{"compound": "a-InGaZnO4 model prepared by cooling at 270 K/ps", "system": "O atom (bonded to 2 Ga and 2 Zn; 3.60 Å from the defect) at an O vacancy holding one H (charge -1; as H on metal; the missing O was bonded to 1 In, 1 Ga and 2 Zn; nearest metals Zn at 1.8 Å, In at 2.0 Å, Ga at 2.2 Å, Zn at 2.3 Å and In at 3.4 Å)", "method": "HSE06 on r2SCAN geometries", "remark": "such values missed their lab check; a learned potential made the glass; it may ionize in a larger cell; metals trap two of the electrons, and in HSE06 such forms are almost never as stable as charge +1; includes a lasting rearrangement of the glass", "quadrupole coupling C_Q of ¹⁷O [MHz]": 4.52}